Computed values

* gas-phase dissociative ionization e⁻ + Hf(GeH3)(NMe2)3 → Hf(GeH3)(NMe2)2 + NMe2⁺ (rearranged) + 2 e⁻: B2GP-PLYP-D3(BJ)//ωB97X-D3(BJ) (remark: not checked against measurements) thermochemical threshold Eth(0 K) 10.25 eV
* gas-phase dissociative ionization e⁻ + MoCl(NMe2) → MoCl + NMe2⁺ (rearranged) + 2 e⁻: r2SCAN-D4//ωB97X-D3(BJ) (remark: not checked against measurements) thermochemical threshold Eth(0 K) 8.89 eV